According to r2SCAN on r2SCAN+rVV10 geometries, a surface O atom (bonded to Si, and to Al of the adsorbate; 0.3 Å below the adsorbate-free surface's top heavy atom) beside reacted Al(NEt2)3 (turned into C12H31AlN3 (with H from the slab, on O)) on α-cristobalite SiO2(101) surface with 4.9 single silanol groups per nm² (θ = 0.61 nm⁻²) (remark: other products may be lower) has a Bader charge of O (ground state) of -1.63 e and a Bader charge of O (with the core hole, counting its charge) of -0.90 e.